Simulation summary

Within DFT (LDA), Au3SeTaTe3 [R3m, No. 160] is found to have an electron effective mass of 0.37 m_0. 4H-SiC [P63mc] (+3% shear strain between [0001] and [1-100]) was studied in non-SCC DFTB (tight binding), where its min. optical phonon freq. at Γ (imag. as negative) equals 201.8 cm⁻¹. Na2HgSiS3Te [Cm] was studied in DFT (r2SCAN), where its electron effective mass equals 0.23 m_0. Within DFT (PBEsol), AuLaO2S [P21, No. 4] (-3.6% equibiaxial strain in (001)) is found to have a min. optical phonon freq. at Γ (imag. as negative) of 41.66 cm⁻¹. Within SevenNet-0 (machine-learned potential), Fe6GeZn [P4/mmm, No. 123] ((001) in-plane biaxial strain of +1.6%, no out-of-plane cell relaxation) is found to have an energy relative to the unstrained structure of 7.303 meV atom⁻¹ and a ⟨σ_∥⟩ (tension positive) of 5.757 GPa. Within HISS, Au2PtZn3 [P4/mmm, No. 123] is found to have an atomic volume of 15.2 A^3/atom. Within r2SCAN+SOC, AuCuSn [R-3m, No. 166] is found to have a N(E) within ~0.2 eV of E_F of 0.339 states/eV per atom. InO8Rh2ScZn2 [C2/m, No. 12] was studied in hybrid DFT (HSE06), where its avg. distance from Sc to its 6 NNs equals 2.100 angstrom and its avg. distance from In to its 6 NNs equals 2.144 angstrom. Ru5Ta [P-62m, No. 189] was studied in LAK, where its atomic volume equals 14.8 A^3/atom. Within SCAN, AuLa2 [P-3m1, No. 164] is found to have a N(E) within ~0.2 eV of E_F of 1.255 states/eV per atom. Within hybrid DFT (HSE06), BaMnO6W [P312, No. 149] (uniaxial strain ε = -1% along [11-20]) is found to have a net magnetization of 0.33 μB per atom. Within DFT (r2SCAN), Au3Zn [P63/mmc, No. 194] is found to have a density ρ of 16.39 g/cm3, a mean nearest-neighbor separation of 2.822 angstrom, a unit-cell edge length a of 5.711 angstrom, a lattice constant c of 4.708 angstrom and an average distance from the Zn site to its 12 nearest neighbors of 2.858 angstrom. YMg3 [P63/mmc] (on the lattice of YAl3) was studied in DFT (r2SCAN), where its ρ(300 K) equals 34.0 uOhm cm. ScLu2AlO6 [C2/m] was studied in DFT (PBEsol), where its electron effective mass equals 0.55 m_0. Within revTPSS, TiGe3C4 [R3m] (remark: doubtful: it includes the strain energy of another functional's geometry) is found to have an E_f of 0.21 eV/atom. Within hybrid DFT (HSE06), BaSnSb2O8 [P-3m1] is found to have a calculated minimum direct band gap of 3.216 eV.